Computed values

crystal & symmetry & case & method & HSE06 ionization potential [eV] & E_vac − EC (HSE06) [eV] \\
\hline
Bi3SbO7 & P-1 & (110) surface & HSE06, as a correction to r2SCAN+rVV10 & 5.13 & 1.55 \\